Compound; Space group; Case; Theory; Remark; Result
beta-trisilicon tetranitride; -; (B(Si) + Si(N)) complex, 3-fold Si-coordinated N site, mean distance 1.73 Å, total magnetic moment 0 μB for q = +2 and 1 μB for q = +1; DD-r2SCAN; -; "charge-state transition level (+2/+1) referenced to the VBM 1.99 eV; charge-state transition level (+2/+1) under the CBM 4.96 eV"
InAlP2; P-4m2; interstitial W; DD-RSH-CAM; "a lower state may be missing; spin-orbit coupling matters here, and is left out; less sure for a partly filled d or f shell; a charge may not be stable; this method missed its lab check"; "charge-state transition level (+3/+2) referenced to the VBM 0.26 eV; charge-state transition level (+3/+2) under the CBM 2.12 eV"